compound & system & functional & remark & arithmetic mean of the F-H ICOHP over added F atoms bonded to 1 H [eV] & ICOBI bond index of the F–H bonds, averaged over added F with H coordination number 1 \\
\hline
HF/α-MoO$_3$(010) adsorption system (1.5 molecules nm⁻², initially clean surface) & 1.29 nm² cell & r2SCAN+rVV10 & from a provisional projection; the slab may be too thin & -9.16 & 0.64 \\
fluorinated α-Al2O3(0001), with 15.3 bridging F per nm², after adsorbing 0.7 HF per nm² & 1.37 nm² cell & r2SCAN+rVV10 & from a provisional projection & -9.79 & 0.72 \\